formula  symmetry  case  method  calculated E_g [eV]
Hf₄AuC₂S  P6̄m2, No. 187  -  DFT-HSE06  0.00
SrCaAu₂Zn  Imm2, No. 44  [001] axis strained by +2%, remaining dimensions unchanged  DFT-HSE06  0.00
HgZn₅Se₆  P3m1, No. 156  -  DFT-r2SCAN  0.79
NbRuMo₄  Cmmm, No. 65  -  DFT-r2SCAN  0.00